Computed values

* W(110) (clean surface), ZrCl4 adsorbed on a full inhibitor layer of butanethiol (bound by BuSH → C4H9S* + ½ H2; 6.1 per nm²), less one molecule per cell,, 1.48 nm² cell, gas at 10 Pa: transition-state theory on r²SCAN+rVV10 (remark: not checked against measurements; it binds more strongly between the inhibitors; rates may be too high at low temperature; the reference layer relaxed to a lower form; with estimated vibrations) log₁₀ of the equilibrium fractional surface coverage of the undissociated molecule at 250 °C, reactions excluded -8.3
* Ru(0001) (clean surface), reaction C5H7N2* + H2O → IMe + OH* at a full inhibitor layer of 1,3-dimethylimidazol-2-ylidene (bound by IMe → C5H7N2* + ½ H2; 3.8 per nm²), 1.57 nm² cell, gas at 10 Pa: transition-state theory on rev-vdW-DF2//r²SCAN+rVV10 (remark: r2SCAN+rVV10 missed its lab check on layers' densities and losses; may be too slow, as its settled product isn't used; the loss may only thin the layer; with estimated vibrations) log10 of the site-normalised net rate (s⁻¹) at 150 °C, parallel reactions not considered -15.0, log10 of the site-normalised net rate (s⁻¹) at 250 °C, parallel reactions not considered -10.6, log10 of the site-normalised net rate (s⁻¹) at 350 °C, parallel reactions not considered -7.6, log10 of the site-normalised net rate (s⁻¹) at 450 °C, parallel reactions not considered -5.6
* amorphous SiO₂ surface with an OH density of 4.1 nm⁻², reaction O-[C5H10F3Si]* + Ru(EtCp)2 → O-Ru(EtCp)* + [C5H10F3Si]EtCp (Ru(EtCp)2 = bis(ethylcyclopentadienyl)ruthenium) at a full inhibitor layer of (dimethylamino)dimethyl(3,3,3-trifluoropropyl)silane (bound by SiMe2(C2H4CF3)(NMe2) + H* → SiC5H10F3* + C2H7N; 2.1 per nm²), 1.45 nm² cell: ωB97M-V//r²SCAN+rVV10 (remark: not checked against measurements; a higher saddle may lie on the way; one patch of a glass that a learned potential made; the slab has a lower form) ETS − E(separated reactants) 2.68 eV, ETS − EIS, with the adsorbed state as initial state (IS) 3.62 eV
* Cu(111) (clean surface), reaction [C4H9S]* + Si(NCO)4 → NCO* + [C4H9S]Si(NCO)3 at a full inhibitor layer of butanethiol (bound by BuSH → C4H9S* + ½ H2; 6.1 per nm²), 1.48 nm² cell, gas at 10 Pa: transition-state theory on r²SCAN+rVV10 (remark: not checked against measurements; a surface atom is drawn up, over an unknown barrier; an inhibitor lifts off the surface, over an unknown barrier; from a constrained structure, not a true saddle; the final products' energy is unknown; with estimated vibrations) log10 of the site-normalised net rate (s⁻¹) at 150 °C, parallel reactions not considered -50.4, log10 of the site-normalised net rate (s⁻¹) at 250 °C, parallel reactions not considered -41.2, log10 of the site-normalised net rate (s⁻¹) at 350 °C, parallel reactions not considered -34.9
* amorphous HfO2 with 6.7 OH per nm², reaction O-H* + Y(MeCp)3 → O-Y(MeCp)2* + MeCpH (Y(MeCp)3 = tris(methylcyclopentadienyl)yttrium) at a full inhibitor layer of butanethiol (bound by BuSH + OH* → C4H9S* + H2O; 3.3 per nm²), less one molecule per cell,, 1.19 nm² cell, gas at 10 Pa: transition-state theory on ωB97M-V//r²SCAN+rVV10 (remark: not checked against measurements; an unconfirmed saddle; one patch of a glass that a learned potential made; with estimated vibrations) Arrhenius activation energy referenced to the adsorbed state at 250 °C 0.98 eV, lg(k/s⁻¹) for the reaction starting from the adsorbed state, 250 °C 3.6, log10(k_rev/s⁻¹) at 250 °C 6.3, log10 of the probability of reaction per gas-surface collision at 250 °C -0.6
* bare TiN(100), reaction SiMe2(C2H4CF3)(NMe2) → C7H15F3NSi* + H* (by C-H scission, on the surface's metal atoms; SiMe2(C2H4CF3)(NMe2) = (dimethylamino)dimethyl(3,3,3-trifluoropropyl)silane), 1.16 nm² cell, gas at 10 Pa: transition-state theory on r²SCAN+rVV10 (remark: this method missed its lab check on sticking probabilities) Arrhenius activation energy referenced to the adsorbed state at 250 °C 1.35 eV, base-10 logarithm of the Arrhenius A factor for reaction from the adsorbed precursor state in s⁻¹ at 250 °C 12.2, lg(k/s⁻¹) for the reaction starting from the adsorbed state, 250 °C -0.8, log10(k_rev/s⁻¹) at 250 °C 0.3, log10 of the probability of reaction per gas-surface collision at 250 °C -8.4
* amorphous Si3N4 with 4.3 F and 4.3 NH per nm², reaction N-H* + Hf(OtBu)4 → N-Hf(OtBu)3* + tBuOH (Hf(OtBu)4 = tetrakis(tert-butoxo)hafnium), 1.16 nm² cell, gas at 10 Pa: transition-state theory on HSE06-D3(BJ)//r²SCAN+rVV10 (remark: r2SCAN+rVV10 missed its lab check on sticking probabilities; crowded by its periodic images; its edge-sharing tetrahedra may be unusually reactive; one patch of a glass that a learned potential made; the slab has a lower form) Arrhenius activation energy referenced to the adsorbed state at 250 °C 0.64 eV, lg(k/s⁻¹) for the reaction starting from the adsorbed state, 250 °C 5.2, log10(k_rev/s⁻¹) at 250 °C 5.8, log10 of the probability of reaction per gas-surface collision at 250 °C -3.2
* amorphous Al₂O₃ surface with an OH density of 7.2 nm⁻², reaction O-H* + AsH3 → O-AsH2* + H2 (with that O pulled off the surface in the product's settled form, so that the unit has no bond to the surface), 1.11 nm² cell: r²SCAN+rVV10 (remark: not checked against measurements; a product has no bond to the surface, and might desorb; includes a surface proton's move; one patch of a glass that a learned potential made; the slab has a lower form) E(adsorbed products) − E(separated reactants) 0.42 eV, reaction energy between isolated reactants and isolated products 0.54 eV, overall reaction energy, separated reactants to separated products (annealed surface) 0.22 eV, desorption energy of the gaseous by-product 0.12 eV